HfZr5N6 (space group P-62m)
functional: PBEsol
E_f: -1.62 eV per atom

Cs2In2As2O (space group C2/m)
functional: LDA
remark: doubtful
hole conductivity effective mass (directional harmonic mean): 0.491 m_e

La2Pd2Sn (space group P4/mbm), (100) surface, 11.7 Å film
functional: SevenNet-l3i5 (machine-learned potential)
surface formation energy: 0.81 J/m2

YScAl2 (space group P4/mmm)
functional: rSCAN
DOS within ~0.4 eV of E_F: 0.446 states/eV per atom

Be2Zn2TeS3 (space group Cm)
functional: DD-RSH-CAM
computed energy gap: 3.33 eV

Pt3S2Se2Te2 (space group P3m1), As substituting for Se (site 1 of 2), 1 in 8
functional: r²SCAN+D3(BJ)
DOS within ~0.4 eV of E_F: 0.235 states/eV per atom

HfSi2C3 (space group Imm2), La_{Hf}, 1 in 9
functional: HSE06
remark: doubtful: it includes the strain energy of another functional's geometry
substitutional energy: 3.21 eV

Au2Ag2In (space group R3m), Au_{Ag}[0] (next to 9 Ag and 3 Au), 35-atom cell, from the pure elements
functional: MACE-MPA-0 (machine-learned potential)
E_f: -0.08 eV

CaIrO3 (space group Cmcm), (110) surface, 6.0 Å film
functional: PBEsol
DOS within ~0.2 eV of E_F: 0.461 states/eV per atom

Al3GaP2Sb2 (space group Pm)
functional: PET-OMAD-S (machine-learned potential)
Hill shear modulus: 31.88 GPa
aggregate Young's modulus Y (VRH): 81.74 GPa
max. Γ phonon freq. (computed cell): 408.1 cm^-1
Ga2PSb–Al2PSb mixing energy (Pmn21 endmembers as reference): 16.21 meV atom⁻¹
Poisson's ratio (Voigt–Reuss–Hill average): 0.282
H_V (empirical estimate): 4.814 GPa

BaCaCuO3 (space group C2/m), (100) facet, 12.4 Å film
functional: SevenNet-l3i5 (machine-learned potential)
surface formation energy: 0.48 J/m2

Zr2TiGeO8 (space group C2/m), neutral O vacancy (next to 1 Ge, 1 Ti and 1 Zr), 36-atom cell
functional: HSE06
average nearest-neighbor outward relaxation at the defect site: 0.163 Å
maximum host-atom displacement: 0.395 Å

LaAlPbGe (space group P3m1)
functional: HSE06
V/N: 26.6 A^3/atom

BaAl2S4 (space group P4/nbm), (100) facet, 11.5 Å film
functional: r²SCAN
computed energy gap: 3.91 eV
experiment: bulk BaAl2S4 (cubic, Pa-3): band gap = 4.1 eV

Si2CN4 (space group Aea2)
functional: SCAN
computed width of the largest electronic gap close to E_F: 4.955 eV
computed HOMO-LUMO gap: 4.955 eV

MoNi2Si3 (space group R3m)
functional: HSE12
DOS within ~0.4 eV of E_F: 0.286 states/eV per atom

Ti3Cu (space group Pm-3m), W_{Ti}, 1 in 24
functional: r²SCAN
DOS within ~0.4 eV of E_F: 1.327 states/eV per atom

cubic PdSe2, Nb_{Pd}, 1 in 8
functional: rev-vdW-DF2
DOS within ~0.4 eV of E_F: 0.614 states/eV per atom

CuC2N3 (space group Cmcm), Se_{N} (next to 1 C), 1 in 24
functional: BLYP+D3(BJ)
computed HOMO-LUMO gap: 0.485 eV

Mg3Ag12Al (space group P4/mmm), Al_{Mg}[0] (site 2 of 2), 32-atom cell
functional: PBEsol
DOS within ~0.4 eV of E_F: 0.306 states/eV per atom

Hf2ZrTi2S10 (space group C2/m), free-standing 2D crystal, 1 layer
functional: SOGGA
VBM depth below vacuum: 6.07 eV

In6P2AsSb3 (space group Pmm2), As_{P}[0] (site 2 of 2), 24-atom cell, from the pure elements
functional: r²SCAN
E_f: -0.13 eV

β-Sr2SiO4, Be_{Si}, 1 in 4
functional: r²SCAN+D3(BJ)-ATM
computed width of the largest electronic gap close to E_F: 4.069 eV
computed HOMO-LUMO gap: 1.267 eV

Hf3TaSe8 (space group P-3m1), Ta_{Hf}[0] (site 1 of 2), 36-atom cell, from the pure elements
functional: PET-OMAD-S (machine-learned potential)
remark: doubtful: it includes the strain energy of another functional's geometry
E_f: 1.82 eV